At the r2SCAN level, Y4Ru3Au in P4/mmm shows a volume-normalised absorption cross-section of a small spherical particle in water over 400–700 nm of 20 μm²/μm³ and a volume-normalised absorption cross-section of a small spherical particle in water over 700–1350 nm of 6.6 μm²/μm³. At the r2SCAN level, CrIr5 in Cmmm shows a volume-normalised absorption cross-section of a small spherical particle in water over 400–700 nm of 7.4 μm²/μm³ and a volume-normalised absorption cross-section of a small spherical particle in water over 700–1350 nm of 2.7 μm²/μm³. At the r2SCAN level, Y3Pd2Ag2 in Cmmm shows a volume-normalised absorption cross-section of a small spherical particle in water over 400–700 nm of 25 μm²/μm³ and a volume-normalised absorption cross-section of a small spherical particle in water over 700–1350 nm of 7.7 μm²/μm³. According to r2SCAN+rVV10, Bi3Se2S2 in C2/m has a volume-normalised absorption cross-section of a small spherical particle in water over 400–700 nm of 8.0 μm²/μm³ and a volume-normalised absorption cross-section of a small spherical particle in water over 700–1350 nm of 6.4 μm²/μm³. At the r2SCAN level, YHf3Ru4 in R-3m shows a volume-normalised absorption cross-section of a small spherical particle in water over 400–700 nm of 12 μm²/μm³ and a volume-normalised absorption cross-section of a small spherical particle in water over 700–1350 nm of 4.8 μm²/μm³. According to r2SCAN, BaIr3Si7 in R-3c has a volume-normalised absorption cross-section of a small spherical particle in water over 400–700 nm of 7.1 μm²/μm³ and a volume-normalised absorption cross-section of a small spherical particle in water over 700–1350 nm of 3.6 μm²/μm³. According to r2SCAN+rVV10, LaSn2Sb in P4/mmm has a volume-normalised absorption cross-section of a small spherical particle in water over 400–700 nm of 14 μm²/μm³ and a volume-normalised absorption cross-section of a small spherical particle in water over 700–1350 nm of 3.0 μm²/μm³. At the r2SCAN level, Ca2MgZn3 in R-3m shows a volume-normalised absorption cross-section of a small spherical particle in water over 400–700 nm of 31 μm²/μm³ and a volume-normalised absorption cross-section of a small spherical particle in water over 700–1350 nm of 3.1 μm²/μm³.